Calculated properties

compound; space group; method; result
tavorite LiCo(SO4)F; -; r2SCAN+U; largest spin magnetic moment in an atom-centered sphere 2.62 Bohr magnetons
Nb10Ga6N; P-31m; DFT-r2SCAN; DOS at the Fermi level 0.37 per eV per atom